At the r²SCAN on r²SCAN+rVV10 geometries level, a surface Hf atom (bonded to 4 O and 2 F, and to N of the adsorbate; 1.1 Å below the adsorbate-free surface's top heavy atom) beside intact adsorbed N2 on fluorinated monoclinic HfO2(001), with 7.6 bridging F per nm² (coverage 0.95 per nm²) (remark: one of several forms of this termination; the surface is metastable, as it has a lower form) shows a ground-state Bader charge of Hf of 2.65 e and a Bader charge on core-ionised Hf, counting the hole's positive charge of 2.83 e.